Ti3In3Al2 in P-62m, #189, (10-10) slab, 6.4 Å film by HSE06 => calculated band gap 0.00 eV
Ag2CdGeSe3Te in Cm, #8 by GW (G0W0 from r2SCAN) => calculated band gap 0.58 eV
CdPbO3 in R-3, #148 by LAK => calculated band gap 0.58 eV
CaZnAs in C2/m, (010) surface, 8.4 Å film by HSE12s => calculated band gap 0.89 eV
LaYGa2 in I4/mmm by LDA (VWN) => calculated band gap 0.00 eV
La2BiTe in R-3m, #166, (11-20) slab, 6.9 Å film by PBEsol => calculated band gap 0.00 eV
InP in P42/mnm, (001) surface, 18.7 Å film by HSE06 => calculated band gap 1.48 eV [observed: bulk InP (F-43m): band gap = 1.35 eV (300 K)]
Y3AuZn2 in P-3m1, (11-20) surface, 12.5 Å film by HSE12 => calculated band gap 0.00 eV
RuBiSb in P2_1/c, #14, (010) slab, 6.8 Å film by HSE06 => calculated band gap 0.29 eV
TiIrAl2 in I-4m2, #119, (100) slab, 11.7 Å film by r2SCAN+SOC => calculated band gap 0.00 eV
Co5Ag3 in Imm2, #44, (100) slab, 5.3 Å film by PBEsol => calculated band gap 0.00 eV
Pd5Sn2 in Ibam by HSE06 => calculated band gap 0.00 eV